{"formula": "GeSiO4", "sg": "Cmmm", "case": "Si-site In (InSi), 1 out of 4", "xc": "PBE+D3(BJ)", "remark": "doubtful: it includes the strain energy of another functional's geometry", "substitutional energy [eV]": 5.97}
{"formula": "GeSi5C5Sn", "sg": "P3m1", "case": "Si-site In (InSi) (site 1 of 5), 1 out of 15", "xc": "DFT-LDA", "remark": "doubtful: it includes the strain energy of another functional's geometry", "substitutional energy [eV]": 1.28}
{"formula": "SnSTe", "sg": "P3m1", "case": "Te-site Sb (SbTe) (site 2 of 2), 1 out of 8", "xc": "PET-OMat-S (machine-learned potential)", "remark": "doubtful: it includes the strain energy of another functional's geometry", "substitutional energy [eV]": -0.31}
{"formula": "BiRuO3", "sg": "R3c", "case": "Bi-site Sn (SnBi), 1 out of 6", "xc": "DFT-LDA", "remark": "doubtful: it includes the strain energy of another functional's geometry", "substitutional energy [eV]": -0.52}
{"formula": "Fe2CoMn2", "sg": "I4mm", "case": "Mn-site Cu (CuMn) (8-fold site), 1 out of 10", "xc": "MACE-MPA-0 (machine-learned potential)", "substitutional energy [eV]": 0.62}
{"formula": "Ga2InN3", "sg": "R3", "case": "N-site P (PN) (site 1 of 4), 1 out of 12", "xc": "DFT (PBEsol)", "substitutional energy [eV]": 0.90}
{"formula": "Ge3Si3N8", "sg": "Pm", "case": "In substituting for Ge (site 3 of 3), 1 in 6", "xc": "DFT (PBEsol)", "substitutional energy [eV]": 3.31}
{"formula": "tetragonal WSi2", "sg": "I4/mmm", "case": "Mo substituting for W, under -3.6% of biaxial strain in the (001) plane, 1 in 9", "xc": "PET-OMAD-S (machine-learned potential)", "substitutional energy [eV]": -0.53}